Calculated properties

crystal & space group & case & theory & theoretical E$_g$^dir [eV] & experiment \\
\hline
2-MnP$_4$ & P$\bar{1}$ & +2% biaxial strain parallel to (010), zero out-of-plane strain & GGA-PBEsol & 0.626 & unstrained MnP4 (monoclinic 8-layer (8L), C2/c): band gap = 0.28 eV (single crystal, thermal gap, twice the resistivity activation energy, resistivity vs temperature) \\